B2GP-PLYP-D3(BJ)//ωB97X-D3(BJ) predicts that gaseous CoCp(CO)(NCMe)⁺ (doublet, cation of: (acetonitrile)(carbonyl)(cyclopentadienyl)cobalt) (remark: spin-contaminated) has an Eel(quartet) − Eel(doublet) of 0.72 eV. B2GP-PLYP-D3(BJ)//ωB97X-D3(BJ) predicts that gaseous Mn(CF3)(CO)4⁺ (doublet, cation of: tetracarbonyl(trifluoromethyl)manganese) (remark: a ground state's spin is unsure) has an Eel(quartet) − Eel(doublet) of 0.14 eV and a ΔEel(sextet − doublet) of 0.06 eV. r2SCAN-D4//ωB97X-D3(BJ) predicts that gaseous MnCp(CO)2(NH3)⁻ (doublet, in loosely held pieces, anion of: amminedicarbonyl(cyclopentadienyl)manganese) (remark: the quartet is spin-contaminated, so the true gap may differ much) has an Eel(quartet) − Eel(doublet) of 1.06 eV. r2SCAN-D4//ωB97X-D3(BJ) predicts that gaseous Cr(CO)4(PF3)⁺ (doublet, cation of: tetracarbonyl(trifluorophosphine)chromium) (remark: a ground state's spin is unsure) has an Eel(quartet) − Eel(doublet) of 0.27 eV.